With RPBE, we obtain for the (110) surface plane of rubidium bromide (RbBr) (Pm$\bar{3}$m) (16.8 Å slab) a VBM depth below vacuum of 5.11 eV.
Calculations on the (110) surface of chalcopyrite CuGaSe2 (I-42d) (8.0 Å film) with PET-MAD-S 1.6+D3(BJ) (machine-learned potential) yield a specific surface energy of 0.59 J m⁻².
With PBEsol, we obtain for the (10-10) surface of MnSe (P63/mmc) (6.5 Å film) (remark: not the ground state) an average nearest-neighbor distance of 2.572 Å, a film thickness (nucleus to nucleus) of 5.411 Å and a smallest interatomic separation of 2.571 Å.
With r2SCAN+D3(BJ), we obtain for a (110)-oriented film of cadmium selenide (CdSe) (ca. 9 Å thick, outermost selenium exchanged for tellurium) a computed minimum vertical band gap of 1.630 eV.